[r²SCAN] Al7 Cu2 Sc3 in C2/m, Sn_Al center (6-fold site), 1 in 21: substitution energy E_sub = 0.76 eV
[PBEsol] C3 Cr2 Ti2 in R-3m, (10-11) facet, 12.7 Å film: E_vac − EF = 4.47 eV
[PBEsol+SOC] Hg2 U1 in P6/mmm, (10-10) facet, 13.2 Å film: magnetization M = 1.05 μB/atom
[DD-RSH-CAM] B2 O6 Pt1 Sr1 in R-3, Al_B center, 1 in 8: calculated largest eigenvalue gap in the neighborhood of the Fermi level = 5.288 eV, calculated energy of the lowest unoccupied state relative to the highest occupied state = 5.288 eV
[r2SCAN+D3(BJ)] Ga1 In3 Se3 Te1 in R3m, Si_Ga center, 1 in 4: lattice constant a = 4.049 Å, cell parameter along the c axis = 50.43 Å, average nearest-neighbor distance at the 4-coordinate dopant site = 2.452 Å, ΔV/V (per-atom volumes) = 0.412 %
[PBEsol] CuAl2-type iron distannide, Ti_Fe center, 25% Ti (remark: not the ground state): lattice constant a = 6.558 Å, cell parameter along the c axis = 5.282 Å, average nearest-neighbor distance at the 10-coordinate dopant site = 2.805 Å, ΔV/V (per-atom volumes) = 4.472 %
[PET-OMAD-S (machine-learned potential)] Ba2 H1 P1 Pd1 in P21/m: average volume per atom = 24.8 Å³ per atom
[PBE0] Cd4 Se2 Te5 Zn3 in R3m: calculated largest eigenvalue gap in the neighborhood of the Fermi level = 1.804 eV, calculated energy of the lowest unoccupied state relative to the highest occupied state = 1.804 eV